GGA-PBEsol gives TaZnAl (P4/nmm, no. 129) (in the TaAuAl lattice) a phonon-limited basal-plane resistivity at room temperature of 20.77 μΩ·cm, a phonon-limited resistivity along the c axis at room temperature of 46.66 μΩ·cm, an electron-phonon coupling constant λ of 0.524 and an electron mean free path (EMFP) at room temperature of 5.113 nm.
GGA-PBEsol gives TaVN (P-3m1) (on the lattice of TaNbN) a phonon-limited basal-plane resistivity at room temperature of 26.43 μΩ·cm, a phonon-limited resistivity along the c axis at room temperature of 28.11 μΩ·cm, an electron-phonon coupling constant λ of 0.444 and an electron mean free path (EMFP) at room temperature of 4.754 nm.
GGA-PBEsol predicts that BaMgCu2 (R-3m) (on the lattice of BaMgAu2) has a phonon-limited basal-plane resistivity at room temperature of 21.81 μΩ·cm, a phonon-limited resistivity along the c axis at room temperature of 49.85 μΩ·cm, an electron-phonon coupling constant λ of 0.483 and an electron mean free path (EMFP) at room temperature of 6.187 nm.
r²SCAN gives LaGaGe (P6/mmm, no. 191) a phonon-limited basal-plane resistivity at room temperature of 52.42 μΩ·cm, a phonon-limited resistivity along the c axis at room temperature of 82.61 μΩ·cm, an electron-phonon coupling constant λ of 0.527 and an electron mean free path (EMFP) at room temperature of 5.459 nm.
r²SCAN predicts that MgTaIr2 (I4/mmm) has a phonon-limited basal-plane resistivity at room temperature of 85.58 μΩ·cm, a phonon-limited resistivity along the c axis at room temperature of 5.365 μΩ·cm, an electron-phonon coupling constant λ of 0.256 and an electron mean free path (EMFP) at room temperature of 18.44 nm.
r²SCAN gives gold (Au) (uniaxially strained by +1.5% along [111]) (remark: doubtful: the cell may not be fully relaxed) a phonon-limited basal-plane resistivity at room temperature of 2.833 μΩ·cm, a phonon-limited resistivity along the c axis at room temperature of 3.057 μΩ·cm, an electron-phonon coupling constant λ of 0.213 and an electron mean free path (EMFP) at room temperature of 30.45 nm. In experiments on unstrained Au (Fm-3m), the electron–phonon coupling constant is 0.13 (femtosecond pump-probe reflectivity). In experiments on unstrained Au (fcc, Fm-3m), the resistivity is 2.4 μΩ cm (293 K) and the resistivity is 2.35 μΩ cm (293 K).
r²SCAN gives TiPt2Ga (P63/mmc, no. 194) a phonon-limited basal-plane resistivity at room temperature of 22.44 μΩ·cm, a phonon-limited resistivity along the c axis at room temperature of 98.50 μΩ·cm, an electron-phonon coupling constant λ of 0.388 and an electron mean free path (EMFP) at room temperature of 6.362 nm.
GGA-PBEsol predicts that ScTiAl6 (P-6m2) has a phonon-limited basal-plane resistivity at room temperature of 23.31 μΩ·cm, a phonon-limited resistivity along the c axis at room temperature of 29.05 μΩ·cm, an electron-phonon coupling constant λ of 0.295 and an electron mean free path (EMFP) at room temperature of 7.567 nm.
r²SCAN gives Ru2GeZn (P4/mmm, no. 123) a phonon-limited basal-plane resistivity at room temperature of 15.87 μΩ·cm, a phonon-limited resistivity along the c axis at room temperature of 18.77 μΩ·cm, an electron-phonon coupling constant λ of 0.678 and an electron mean free path (EMFP) at room temperature of 4.312 nm.
r²SCAN predicts that ScSnO2 (R-3m) has a phonon-limited basal-plane resistivity at room temperature of 8.017 μΩ·cm, a phonon-limited resistivity along the c axis at room temperature of 434.8 μΩ·cm, an electron-phonon coupling constant λ of 0.496 and an electron mean free path (EMFP) at room temperature of 16.75 nm.
r²SCAN gives titanium arsenide (TiAs) (P63/mmc, no. 194) a phonon-limited basal-plane resistivity at room temperature of 33.53 μΩ·cm, a phonon-limited resistivity along the c axis at room temperature of 46.32 μΩ·cm, an electron-phonon coupling constant λ of 0.191 and an electron mean free path (EMFP) at room temperature of 6.684 nm.
r²SCAN predicts that MgZrIn6 (P4/mmm) has a phonon-limited basal-plane resistivity at room temperature of 25.63 μΩ·cm, a phonon-limited resistivity along the c axis at room temperature of 22.84 μΩ·cm, an electron-phonon coupling constant λ of 0.542 and an electron mean free path (EMFP) at room temperature of 6.656 nm.
r²SCAN gives SrCo2Ge2 (I4/mmm) a phonon-limited basal-plane resistivity at room temperature of 20.95 μΩ·cm, a phonon-limited resistivity along the c axis at room temperature of 11.45 μΩ·cm, an electron-phonon coupling constant λ of 0.162 and an electron mean free path (EMFP) at room temperature of 13.71 nm.
r²SCAN predicts that Zr3RhGa5 (P-62m, no. 189) has a phonon-limited basal-plane resistivity at room temperature of 56.89 μΩ·cm, a phonon-limited resistivity along the c axis at room temperature of 40.79 μΩ·cm, an electron-phonon coupling constant λ of 0.387 and an electron mean free path (EMFP) at room temperature of 5.301 nm.
GGA-PBEsol gives Hf3C2 (R-3m) a phonon-limited basal-plane resistivity at room temperature of 16.37 μΩ·cm, a phonon-limited resistivity along the c axis at room temperature of 29.50 μΩ·cm, an electron-phonon coupling constant λ of 0.210 and an electron mean free path (EMFP) at room temperature of 10.43 nm.
GGA-PBEsol gives Ru2Cu (I4/mmm, no. 139) (in the Ru2Pt lattice) a phonon-limited basal-plane resistivity at room temperature of 8.270 μΩ·cm, a phonon-limited resistivity along the c axis at room temperature of 14.18 μΩ·cm and an electron mean free path (EMFP) at room temperature of 6.919 nm.